[r2SCAN] CeScSi3 [Cmcm]: 3p orbital population per Si atom (occupied states) = 2.9, Si 3p-band center vs. E_F (occupied states) = -3.73 eV
[r2SCAN] Sr3Pd6As4P2 [Immm]: 3p orbital population per P atom (occupied states) = 3.7, P 3p-band center vs. E_F (occupied states) = -4.56 eV
[r2SCAN] Zn3Au4Sr2Si [P-4m2, tetragonal]: 5d orbital population per Au atom (occupied states) = 9.8, Au 5d-band center vs. E_F (occupied states) = -5.04 eV, 3d orbital population per Zn atom (occupied states) = 10, Zn 3d-band center vs. E_F (occupied states) = -7.63 eV, 3p orbital population per Si atom (occupied states) = 3.5, Si 3p-band center vs. E_F (occupied states) = -3.16 eV
[r2SCAN] ZnCu3Ca2Ge4 [P-4m2, tetragonal]: 4p orbital population per Ge atom (occupied states) = 3.5, Ge 4p-band center vs. E_F (occupied states) = -3.01 eV
[r2SCAN] Rh2MgSc [P4/mmm, tetragonal]: 3d orbital population per Sc atom (occupied states) = 1.8, Sc 3d-band center vs. E_F (occupied states) = -2.48 eV, 4d orbital population per Rh atom (occupied states) = 8.6, Rh 4d-band center vs. E_F (occupied states) = -2.22 eV
[r2SCAN+U] MnCuAsO6 [P-31c, trigonal]: 3d orbital population per Cu atom (occupied states) = 9.0, Cu 3d-band center vs. E_F (occupied states) = -4.84 eV, 3d orbital population per Mn atom (occupied states) = 4.8, Mn 3d-band center vs. E_F (occupied states) = -4.15 eV, 4s orbital population per As atom (occupied states) = 0.6, As 4s-band center vs. E_F (occupied states) = -9.67 eV
[r2SCAN] CrRb2Te3O12 [R-3m, rhombohedral]: 5p orbital population per Te atom (occupied states) = 1.3, Te 5p-band center vs. VBM (occupied states) = -6.66 eV, 2p orbital population per O atom (occupied states) = 5.0, O 2p-band center vs. VBM (occupied states) = -3.36 eV
[r2SCAN] Sn4AuNi2 [R-3m, rhombohedral]: 5p orbital population per Sn atom (occupied states) = 2.7, Sn 5p-band center vs. E_F (occupied states) = -3.75 eV
[r2SCAN] V6Fe7 [R-3m]: 3d orbital population per V atom (occupied states) = 3.9, V 3d-band center vs. E_F (occupied states) = -1.93 eV, 3d orbital population per Fe atom (occupied states) = 6.8, Fe 3d-band center vs. E_F (occupied states) = -2.69 eV
[r2SCAN] CaLaRu2Ge2 [P4mm]: 5d orbital population per La atom (occupied states) = 2.2, La 5d-band center vs. E_F (occupied states) = -2.35 eV, 4f orbital population per La atom (occupied states) = 0.2, La 4f-band center vs. E_F (occupied states) = -1.81 eV, 4d orbital population per Ru atom (occupied states) = 7.5, Ru 4d-band center vs. E_F (occupied states) = -2.35 eV
[r2SCAN] Mg17YCa [R3m, rhombohedral]: 4d orbital population per Y atom (occupied states) = 2.7, Y 4d-band center vs. E_F (occupied states) = -1.10 eV
[r2SCAN] LaNa2Cs3F9 [P-3m1, trigonal]: 2p orbital population per F atom (occupied states) = 5.6, F 2p-band center vs. E_F (occupied states) = -0.83 eV
[r2SCAN] In3Nb2Hf4C3 [C2/c, monoclinic]: 5d orbital population per Hf atom (occupied states) = 2.9, Hf 5d-band center vs. E_F (occupied states) = -3.01 eV, 4d orbital population per Nb atom (occupied states) = 4.1, Nb 4d-band center vs. E_F (occupied states) = -2.93 eV, 5s orbital population per In atom (occupied states) = 1.1, In 5s-band center vs. E_F (occupied states) = -5.71 eV
[r2SCAN+rVV10] BiY6As4 [Cmcm, orthorhombic]: 4d orbital population per Y atom (occupied states) = 2.0, 6s orbital population per Bi atom (occupied states) = 1.6, Bi 6s-band center vs. E_F (occupied states) = -11.23 eV, 6p orbital population per Bi atom (occupied states) = 3.9, Bi 6p-band center vs. E_F (occupied states) = -2.76 eV, 4s orbital population per As atom (occupied states) = 1.5
[r2SCAN] Ag4MgCa [P6/mmm, hexagonal]: 4d orbital population per Ag atom (occupied states) = 9.9, Ag 4d-band center vs. E_F (occupied states) = -4.91 eV
[r2SCAN] Ni7Ge3 [C2/m]: 3d orbital population per Ni atom (occupied states) = 8.9, Ni 3d-band center vs. E_F (occupied states) = -2.16 eV, 4s orbital population per Ge atom (occupied states) = 1.5, Ge 4s-band center vs. E_F (occupied states) = -10.06 eV, 4p orbital population per Ge atom (occupied states) = 3.1, Ge 4p-band center vs. E_F (occupied states) = -4.99 eV